DFT results

Decohesion between adjacent (111) planes in cubic GaAs in F4̄3m (cleaved between atomic layers 2.46 Å apart, one surface Ga-terminated and the other As-terminated) was studied in r²SCAN+rVV10 on r²SCAN geometries (remark: not checked against measurements; may depend on the slab's thickness), where its ideal work of separation to form two surfaces relaxed with (1×1) periodicity equals 2.93 J/m² and its sum of the unrelaxed surface energies of the two cleavage faces (γ1 + γ2) equals 2.96 J/m².

Cleavage fracture on a (111) plane decorated with Rh_Ir substitutional defects in cubic Ir in Fm3̄m (Rh coverage 3.91 atoms nm⁻² or 1 per 4 primitive 1×1 cells, no net cell charge, cleavage through a 2.22 Å interlayer gap) was studied in r²SCAN+rVV10 on r²SCAN geometries (remark: not checked against measurements), where its ideal work of separation to form two relaxed surfaces equals 5.87 J/m².

Cleavage fracture on a (0001) plane decorated with Co_Ru substitutional defects in hexagonal Ru in P6₃/mmc (Co coverage 3.95 atoms nm⁻² or 1 per 4 primitive 1×1 cells, no net cell charge, cleavage through a 2.13 Å interlayer gap) was studied in RPBE on rescaled r²SCAN geometries (remark: not checked against measurements; may be of another magnetic state), where its ideal work of separation to form two relaxed surfaces equals 4.71 J/m².

Within r²SCAN+rVV10 on r²SCAN geometries, decohesion between adjacent (101) planes in tetragonal CuAl₂ in I4/mcm (C16 structure, cleaved between layers 1.20 Å apart, both surfaces Al-terminated) (remark: not checked against measurements) is found to have an ideal work of separation to form two surfaces relaxed with (1×1) periodicity of 2.83 J/m², a sum of the unrelaxed surface energies of the two cleavage faces (γ1 + γ2) of 2.95 J/m² and a maximum traction under rigid separation (estimated at the r2SCAN peak-traction opening) of 17.6 GPa.

Within PBEsol on rescaled r²SCAN geometries, cleavage fracture on a (100) plane decorated with In_Mo substitutional defects in cubic Mo in Im3̄m (In coverage 2.52 atoms nm⁻² or 1 per 4 primitive 1×1 cells, no net cell charge, cleavage through a 1.58 Å interlayer gap) (remark: not checked against measurements; may be of another magnetic state) is found to have an ideal work of separation to form two relaxed surfaces of 5.85 J/m².

Within r²SCAN, decohesion between adjacent (001) planes in orthorhombic Ni₂Si in Pnma (Co₂Si-type, b < a < c, cleaved between atomic layers 0.63 Å apart, both faces Ni-terminated) (remark: not checked against measurements) is found to have an ideal work of separation to form two surfaces relaxed with (1×1) periodicity of 4.45 J/m², a sum of the unrelaxed surface energies of the two cleavage faces (γ1 + γ2) of 4.72 J/m², a critical cleavage stress σc for rigid separation of 31.1 GPa, a separation δ at maximum traction of 0.5 Å and a rigid W_sep per broken bond of 0.38 eV.

Within RPBE on rescaled r²SCAN geometries, decohesion between adjacent (112̄0) planes in hexagonal Zr in P6₃/mmc (cleaved between atomic layers spaced 1.62 Å apart) (remark: not checked against measurements; may be of another magnetic state) is found to have an ideal work of separation to form two surfaces relaxed with (1×1) periodicity of 3.09 J/m², a sum of the unrelaxed surface energies of the two cleavage faces (γ1 + γ2) of 3.31 J/m² and a maximum traction under rigid separation (estimated at the r2SCAN peak-traction opening) of 15.3 GPa.

Within r²SCAN+rVV10 on r²SCAN geometries, cleavage along a (111) plane decorated with H interstitials in cubic Cu in Fm3̄m (H coverage 2.01 atoms nm⁻² or 1 per 9 primitive 1×1 cells, no net cell charge, cleavage through a 2.06 Å interlayer gap) (remark: not checked against measurements) is found to have an ideal work of separation to form two relaxed surfaces of 3.48 J/m².

Within r²SCAN, decohesion between adjacent (0001) planes in hexagonal Ti₂AlN in P6₃/mmc (Mₙ₊₁AXₙ structure, interlayer cut at an interplanar distance of 2.24 Å, with Ti and Al terminations on the two faces) (remark: not checked against measurements; r2SCAN probably overstates the clean faces' magnetism) is found to have an ideal work of separation to form two surfaces relaxed with (1×1) periodicity of 4.69 J/m², a sum of the unrelaxed surface energies of the two cleavage faces (γ1 + γ2) of 4.70 J/m², a critical cleavage stress σc for rigid separation of 29.0 GPa, a separation δ at maximum traction of 0.7 Å and a rigid W_sep per broken bond of 0.75 eV.

Decohesion between adjacent (101̄0) planes in hexagonal BeO in P6₃mc (wurtzite phase, interplanar distance 1.56 Å at the cut, each surface terminated by Be and O) was studied in HSE06 on r²SCAN geometries (remark: not checked against measurements), where its ideal work of separation to form two surfaces relaxed with (1×1) periodicity equals 2.64 J/m².

Within rev-vdW-DF2 on rescaled r²SCAN+rVV10 geometries, decohesion between adjacent (0001) planes in trigonal SnS₂ in P3̄m1 (1T polytype, cleaved between atomic planes 3.03 Å apart, S-terminated on both sides) (remark: not checked against measurements) is found to have an ideal work of separation to form two surfaces relaxed with (1×1) periodicity of 0.283 J/m², a sum of the unrelaxed surface energies of the two cleavage faces (γ1 + γ2) of 0.283 J/m² and an ideal cleavage strength (rigid separation, estimated at the r2SCAN+rVV10 peak-stress opening) of 1.33 GPa.